Computed values

At the DD-RSH-CAM level, gallium replacing zirconium in tetragonal ZrO₂ (remark: this method missed its lab check) shows a transition level (+/-) above E_v of 2.14 eV, a transition level (+/-) below E_c of 4.53 eV, a transition level (-/3-) above E_v of 5.99 eV and a transition level (-/3-) below E_c of 0.68 eV.
According to LAK on r²SCAN geometries, a Ga atom (neighbours O at 1.81, 1.85 and 1.85 Å; nearest metal In at 2.83 Å; 2.79 Å from the defect) with the most spin in its sphere at an O vacancy holding one H (charge 0; as H on metal; the missing O was bonded to 2 Ga and 1 Zn; nearest metals Ga at 1.7 Å, Zn at 2.0 Å, Ga at 2.8 Å, Ga at 3.3 Å and Ga at 3.3 Å) in a-InGaZnO (In:Ga:Zn = 1:3:2) (remark: a learned potential made the glass; it may ionize in a larger cell; this form is never the stable one in HSE06) has a s-like net spin within the atom's PAW radius of 0.102 electrons, an atomic p spin population (PAW sphere) of 0.095 electrons and a net spin of d character in the atom's projector augmented-wave sphere of 0.007 electrons.
At the r²SCAN+rVV10 level, a single Cu atom adsorbed on a suspended h-BN monolayer (remark: such values missed their lab check) shows a donor level (+/0) above E_v of 0.71 eV, a vacuum-aligned ε(+1/0) of -5.33 eV, an acceptor level (0/-) above E_v of 4.08 eV and a vacuum-aligned ε(0/-1) of -1.96 eV.
At the ωB97M(2)//PBE0-D3(BJ) level, the gas-phase reaction ZnI2 + NH3 → ZnI(NH2) + HI (remark: not checked against measurements) shows a reaction enthalpy at 298 K of 130.6 kJ mol⁻¹.